Computed values

MACE-MPA-0 (machine-learned potential) run on Au9Nb2V (space group P-3m1) finished: heat of formation = 0.15 eV/atom
MS-B86bl run on BeCdSSe (space group P3m1) finished: heat of formation = -0.64 eV/atom